{"formula": "Y₂Pd₂CdHgGe₄", "sg": "C222", "xc": "LAK", "DOS near E_F (about ±0.4 eV) [states/eV per atom]": 0.230}
{"formula": "Zr3N2S", "sg": "P63/mmc", "xc": "MACE-MPA-0 (machine-learned potential)", "C44 [GPa]": 124.4, "VRH Poisson's ratio": 0.273, "polycrystalline longitudinal sound velocity [km/s]": 7.286, "v_t (polycrystal) [km/s]": 4.072, "elastic-constant Debye temperature T_D [K]": 559.3}
{"formula": "VMoSi2C4", "sg": "P3m1", "xc": "hybrid DFT (HSE06)", "computed E_gap [eV]": 0.00}
{"formula": "Zr₃Cu₂AuGa₃Sn₃", "sg": "P1̄", "xc": "DFT (r2SCAN)", "ΔE_f [eV/atom]": -0.37}